Simulation summary

formula, system, method, remark, "Al 2p3/2 BE (vs. E_vac of the adsorbate-free surface, one-point calibration to experiment) [eV]"
bare α-Al2O3(1-102), "surface Al atom (bonded to 5 O, and to O of the adsorbate; 0.2 Å below the adsorbate-free surface's top heavy atom; one of 2 alike) beside reacted acetic acid (split into C2H3O2 (on Al) and H (on O)), coverage 0.82 per nm²", HSE06 ΔSCF on r2SCAN+rVV10 geometries, "its calibration, in a metal, may not carry over; other products may be lower", 79.24